Calculated properties

Q: What does HSE06 give for O vacancy with added N near the amorphous HfO2/amorphous SiO2 interface (depth in a-HfO2 = 5.5 Å, relative to interface 1) (remark: one site in one model; the passivant doesn't stay bonded at the defect; the defect moves or rebonds away from this site; includes a wider rearrangement of the stack; an unsure charge correction; this method missed its lab check)?
A: The transition level above valence band of amorphous HfO2 (+5/+4) is 1.85 eV.

Q: What does HSE06 give for an O vacancy with added H near the interface of amorphous HfO2 on amorphous Al2O3 (0.9 Å into the amorphous Al2O3 from interface 1) (remark: one site in one model; the passivant doesn't stay bonded at the defect; a nearby site is lower; a lower state of another sort isn't counted; includes a wider rearrangement of the stack; its depth differs with its charge; this method missed its lab check)?
A: The transition level above valence band of amorphous HfO2 (+3/+1) is 2.53 eV.